PBE predicts that Li2H (P-3m1, #164) has a mean density of states in a window of roughly ±0.2 eV centred on EF of 0.183 states/eV per atom and a Fermi-surface average of vF of 6.629 10⁵ m/s.
PW91 gives Ni5PdFeRe (P4/mmm, #123) a mean density of states in a window of roughly ±0.2 eV centred on EF of 1.316 states/eV per atom, a spin polarization ratio near the Fermi energy of -32.86 % and a maximum site-projected spin moment of 3.021 μB.
LDA (VWN) gives AuTh (Cmcm, #63) a mean density of states in a window of roughly ±0.2 eV centred on EF of 1.099 states/eV per atom and a Fermi-surface average of vF of 3.155 10⁵ m/s.
PBEsol gives SnAuAg2 (Fm-3m, #225) (same cell size and shape as Ag2NiSn) a mean density of states in a window of roughly ±0.2 eV centred on EF of 0.234 states/eV per atom and a Fermi-surface average of vF of 11.74 10⁵ m/s.